Computed values

Ag13Ga5 (space group Pm, No. 6) was studied in r2SCAN, where its net magnetic moment μ equals 0.00 μ_B/atom.
Sr3MnRuO7 (space group Cmcm) was studied in r2SCAN, where its net magnetic moment μ equals 0.00 μ_B/atom.
NbRh4In3 (space group I4/mmm) was studied in r2SCAN, where its net magnetic moment μ equals 0.00 μ_B/atom.
Within HSEsol, Mg8Cd8OTe3Se12 (space group C2) is found to have a net magnetic moment μ of 0.00 μ_B/atom.
Within r2SCAN+rVV10, KLiBi2S4 (space group R-3m) is found to have a net magnetic moment μ of 0.00 μ_B/atom.
Within PBEsol, NbCrSi (space group P-62m, No. 189) is found to have a net magnetic moment μ of 0.00 μ_B/atom.
Zn4Fe4Rh3TiO16 (space group C2/c) was studied in HSE06, where its net magnetic moment μ equals 0.04 μ_B/atom.
Li2Mn(CO3)2 (space group Fdd2, No. 43) was studied in HSE06, where its net magnetic moment μ equals 0.00 μ_B/atom.
Within r2SCAN, Ba5In4Te4S7 (space group Imm2) is found to have a net magnetic moment μ of 0.00 μ_B/atom.
Within r2SCAN, Sr3Sb2Te2S4 (space group R-3m) is found to have a net magnetic moment μ of 0.00 μ_B/atom.
La2W19O57 (space group P-1) was studied in r2SCAN, where its net magnetic moment μ equals 0.00 μ_B/atom.
ZnIn2GeN4 (space group I-42m, No. 121) was studied in HSE06+D3, where its net magnetic moment μ equals 0.00 μ_B/atom.
SrMg7Hg8Zn16Se32 (space group P-42m) was studied in HSEsol, where its net magnetic moment μ equals 0.00 μ_B/atom.
Ru5CuAl6 (space group Immm, No. 71) was studied in r2SCAN, where its net magnetic moment μ equals 0.00 μ_B/atom.
Sc5Pd2Ga5 (space group Immm) was studied in r2SCAN, where its net magnetic moment μ equals 0.00 μ_B/atom.
Within HSE06, Ag3SbSe4 (space group Pmn2_1, No. 31) is found to have a net magnetic moment μ of 0.00 μ_B/atom.
Within r2SCAN+rVV10, Hg2Cd3SeS4 (space group I-4m2, No. 119) is found to have a net magnetic moment μ of 0.00 μ_B/atom.
Ni7MnO16 (space group P-3m1, No. 164) was studied in r2SCAN+U+rVV10, where its net magnetic moment μ equals 0.00 μ_B/atom.
Ca7Ag16ZnSe16 (space group C2, No. 5) was studied in r2SCANh, where its net magnetic moment μ equals 0.00 μ_B/atom.
Within r2SCAN, Ca3Al2TiSi3O13F2 (space group Cc, No. 9) is found to have a net magnetic moment μ of 0.00 μ_B/atom.
YCu4Al2 (space group I4/mmm, No. 139) was studied in r2SCAN, where its net magnetic moment μ equals 0.00 μ_B/atom.
Within r2SCAN, AgGaO2 (space group I-42d) is found to have a net magnetic moment μ of 0.00 μ_B/atom.
Bi16Ti15RuO56 (space group P-1, No. 2) was studied in r2SCAN (remark: the magnetic order is undecided), where its net magnetic moment μ equals 0.02 μ_B/atom.
Rh5B2 (space group C2/c) was studied in r2SCAN, where its net magnetic moment μ equals 0.00 μ_B/atom.